Simulation summary

Crystal	Space group	Theory	ΔE_mix vs. R-3m VSe2 and R-3m VS2 [meV/atom]	Poisson's ratio (Voigt–Reuss–Hill average)
V4Se3S5	Cm	rVV10	-3.362	0.281